First-principles data

We ran hybrid DFT (HSE06) on a neutral O vacancy (site 3 of 8) in Ag2Te3Mo3O16 (C2) (24-atom cell, from the pure elements) (remark: doubtful: it includes the strain energy of another functional's geometry) and found that its formation energy E_f is 2.33 eV. We ran OFR2 on a neutral Pd vacancy (V_Pd) (5-fold site) in tetragonal Ba2CaPd3Bi4 (#115) (30-atom supercell, elemental reference states) (remark: doubtful: it includes the strain energy of another functional's geometry) and found that its formation energy E_f is 0.99 eV.